Calculations on Yb on the Si site (YbSi) (site 1 of 2) in keatite (SiO2) (No. 96) (1/12 substitution) with GGA-PBEsol yield a total spin moment ms of the cell of 2 μB and a maximum site-projected spin moment of 0.971 μB.